Q: What does DFT-HSE06 give for an interstitial argon atom in cubic zinc(II) sulfide?
A: The nearest-neighbour Ar–Zn distance, charge state +2 is 2.53 angstrom.